First-principles data

With DFT-LDA, we obtain for AsAuBe in P63mc a N(E) within ~0.2 eV of EF of 0.071 states/eV per atom.

Calculations on Ta3S2 in I4/mmm (on the lattice of V3S2) with rVV10 yield a N(E) within ~0.2 eV of EF of 0.553 states/eV per atom.

With r²SCAN, we obtain for PbSi2CGe2 in P3m1 (+3% biaxial strain in the (11-20) plane) a N(E) within ~0.2 eV of EF of 0.063 states/eV per atom, an E_strain of 20.39 meV atom⁻¹ and an average in-plane stress (σxx + σyy)/2 (tensile > 0) of 5.058 GPa.

Calculations on C2SiV in R3m (lattice fixed to that of MoSiC2) with DFT-LDA yield a N(E) within ~0.2 eV of EF of 0.612 states/eV per atom and a mean Fermi speed of 2.202 10⁵ m/s.

Calculations on Au2GaSb in R-3m with HSE yield a N(E) within ~0.2 eV of EF of 0.357 states/eV per atom and a mean Fermi speed of 13.10 10⁵ m/s.

Calculations on AlIr2Ti in Fm-3m with rVV10 yield a N(E) within ~0.2 eV of EF of 1.288 states/eV per atom and a mean Fermi speed of 1.976 10⁵ m/s.

With HSE, we obtain for β-CuPd ((111)-plane biaxial strain: -0.5%) a N(E) within ~0.2 eV of EF of 0.216 states/eV per atom, a mean Fermi speed of 9.036 10⁵ m/s, an E_strain of 0.692 meV atom⁻¹ and an average in-plane stress (σxx + σyy)/2 (tensile > 0) of -1.621 GPa.

With HSE, we obtain for Al3Fe4 in I4/mmm (+1.5% uniaxial strain parallel to [001]) a N(E) within ~0.2 eV of EF of 0.263 states/eV per atom, a spin polarisation near the Fermi level of -19.09 %, a maximum atom-resolved spin moment of 3.017 μ_B, an E_strain of 1.212 meV atom⁻¹ and a uniaxial stress (tension positive) of 1.658 GPa.

With r2SCAN+SOC, we obtain for AuCd5Pd2 in Cmmm a N(E) within ~0.2 eV of EF of 0.315 states/eV per atom.

With SCAN, we obtain for NiPTi in P63/mmc a N(E) within ~0.2 eV of EF of 0.623 states/eV per atom.

Calculations on AgBaGaSn2 in I-4m2 with DFT-LDA yield a N(E) within ~0.2 eV of EF of 0.313 states/eV per atom.

Calculations on Zr2P2O in C2/m with HISS+SOC yield a N(E) within ~0.2 eV of EF of 0.054 states/eV per atom.